First-principles data

According to r2SCAN+rVV10, Si(OEt)4 adsorbed on fluorinated wurtzite ZnO(10-10), with 11.9 F per nm² (0.50 intact molecules per nm²) (remark: not checked against measurements; the surface is metastable, as it has a lower form; a bond of the surface opens) has an adsorbate binding energy Eb (more negative = stronger binding) of -1.98 eV.
According to r2SCAN molecular dynamics, the recoil ejection of GeCl from the surface of Si0.5Ge0.5(100)-(2×1), with one Cl on each dimer atom (kick along the outward normal to the group GeCl as a whole, which has 1 Ge-Ge and 2 Ge-Si bonds to the surface and whose Ge lies 2.07 Å below the highest atom, 1.22 nm² cell at 0 K) (remark: not checked against measurements) has an estimated outward kinetic energy of the ejected GeCl after a recoil of 7.664 eV of 0.53 eV.
At the r2SCAN+rVV10//rev-vdW-DF2 level, the reaction 2 PtCl2(CO)2(g) + 4 Si2Cl6(g) → Pt2Si(s) + 7 SiCl4(g) + 4 CO(g) (remark: this method missed its lab check, putting depositions too far uphill) shows a reaction energy without zero-point or thermal corrections of -3.67 eV, a free energy of reaction, ΔGr, at 200 °C and a partial pressure of 1 bar for each gas of -6.81 eV, a free energy of reaction, ΔGr, at 300 °C and a partial pressure of 1 bar for each gas of -7.39 eV and a free energy of reaction, ΔGr, at 400 °C and a partial pressure of 1 bar for each gas of -7.95 eV.
According to PBE0-D3(BJ)//ωB97X-D3(BJ), the TaH2F2 + F channel of gas-phase TaH2F3 dissociation (remark: not checked against measurements) has a bond dissociation energy at 0 K of 5.68 eV.
At the rev-vdW-DF2 level, cyclo[CH2CH2CH2CH2CH2CH]* on Si-terminated tetragonal MoSi2(112) shows a d_min(C–Si), adsorbate C to surface Si of 1.94 Å and a longest C–C bond in the adsorbed species of 1.54 Å.
At the HSE06 (relaxed in HSE06) level, a-InGaZnO (In:Ga:Zn = 3:2:1) with one O atom replaced by Cl (O site with Ga–O = 1.84 Å and In–O = 2.08, 2.11 Å before defect formation, EF = E_CBM, chemical potentials from ½Cl2 and ½O2) (remark: a learned potential made the glass; not checked against measurements; one site in one model; the ion has left its site, so it's more like an interstitial near a neutral vacancy) shows a ΔEf (charge -1) of 4.04 eV.
According to r2SCAN+rVV10, MgO(111) pre-fluorinated to 13.1 bridging F/nm², with 4.4 O/nm² subsequently replaced at 2 F per O (in-plane supercell area: 0.92 nm2) (remark: a rebuilt layer, which a real surface needn't reach; from a provisional projection) has a ⟨ICOHP⟩ of F–Mg bonds for an added F atom bound to 4 Mg with at least one of them over 0.6 Å higher than itself of -1.04 eV and an avg. F-Mg ICOBI bond order (added F bonded to 4 Mg, ≥1 of them over 0.6 Å above it) of 0.08.
According to r2SCAN+rVV10, one HF molecule in organosilicate glass (SiCOH) with two methyl groups to three Si (modelled as Si27C18O45H54) (at one cell's bottleneck, centred 2.43 Å from the nearest atom of the undisturbed glass, closest contact H to H 2.20 Å, at the transition state) (remark: the glass is a bond-switching model; a lower path may be missing) has a rigid-host harmonic ω_max of the guest of 4020 cm-1, a 2nd highest harmonic normal-mode frequency of the gas species with the glass network fixed of 230 cm-1, a 3rd highest harmonic frequency from the guest-only partial Hessian of 70 cm-1, a harmonic vibrational frequency of the guest's 4th highest mode with the glass atoms frozen of 60 cm-1 and a harmonic vibrational frequency of the guest's 5th highest mode with the glass atoms frozen of 40 cm-1.